First-principles data

At the PBEsol level, AgAuCl2 (R3m, #160) shows a cell volume per atom of 23.1 A^3/atom.

At the PET-OMat-S (machine-learned potential) level, HfSiC2 (P63mc) shows a cell volume per atom of 13.4 A^3/atom.